{"compound": "cubic ordered In₀.₂₅Al₀.₇₅P", "space_group": "P-43m", "system": "Fe-for-Al substitution (Fe(Al)), ordered phase of the alloy", "method": "r2SCAN meta-GGA", "dNN(Fe–P) at q = +1 [Å]": 2.31, "magnitude of the Fe displacement from its lattice site for defect charge +1 [Å]": 0.00, "dNN(Fe–P) at q = 0 [Å]": 2.36, "magnitude of the Fe displacement from its lattice site for defect charge 0 [Å]": 0.00, "dNN(Fe–P) at q = -1 [Å]": 2.36, "magnitude of the Fe displacement from its lattice site for defect charge -1 [Å]": 0.00}